Calculated properties

A substitutionally disordered alloy of Cu2MgSiSe3S (Pmn21) was studied in r2SCAN meta-GGA, where its volume equals 21 Å³ per atom. The (101) facet of ScCuAu (I4mm) (top layer Sc, then Au) was studied in r2SCAN meta-GGA, where its work function equals 3.1 eV. Within HSE06 hybrid DFT, the (001) facet of Sr3SnS4 (I4/mmm) (top layer Sr2S2, then SrSnS2, from the bulk band edges) is found to have an ionization potential of 3.2 eV. Within r2SCAN meta-GGA, the (0001) surface of Hf2InN (P63/mmc) (ending in Hf over N) is found to have a work function of 4.7 eV. The (021) surface of C6H4AgN5 (P-1) (ending in 2 H (out of AgCNH2) over C2N (out of C3N2H), half a plane of N, half a plane of C, half a plane of N, CNH (out of C3N2H), AgCN (out of AgCNH2) and H, from the bulk band edges) was studied in HSE06 hybrid DFT, where its electron affinity equals 2.1 eV. Within r2SCAN meta-GGA, the (100) facet of FeSi-type OsSi (top layer Os, then Si) is found to have a work function of 4.8 eV. Within r2SCAN meta-GGA, the (100) surface of L12 LaPd3 (Pm-3m) (ending in half a plane of Pd over LaPd) is found to have an outer atoms move out from slab middle (Pd) of -0.32 Å. A substitutionally disordered alloy of Nb0.733Ni0.267B (Cmcm) was studied in r2SCAN meta-GGA, where its energy of formation equals -0.5 eV per atom. Beryllium at the carbon position in 4H-SiC (site 2a at 0 0 0.19) was studied in HSE06 hybrid DFT (remark: further charges may be stable), where its emission width at 300 K (hole capture at charge -1) equals 0.45 eV. Within r2SCAN meta-GGA, the (001) facet of YAg3P2S8 (C2/c) (top layer P, then 2 S and S) is found to have a surface energy of 0.4 J/m². Nitrogen at the oxygen position in CaBr2·6H2O (P321) (site 3e at 0.3 0 0, in the growth that favours it most) was studied in r2SCAN+rVV10 with HSE06 band edges, where its formation energy with Fermi level at valence band top (charge +1) equals 1.84 eV, its formation energy with Fermi level at valence band top (charge 0) equals 3.19 eV and its formation energy with Fermi level at valence band top (charge -1) equals 4.76 eV. A random alloy of Y0.5Sc1.5Si2O7 (C2/m) was studied in HSE06 hybrid DFT, where its theoretical band gap with spin-orbit coupling equals 6.41 eV, its theoretical least direct gap equals 6.62 eV and its theoretical gap bowing equals 0.74 eV.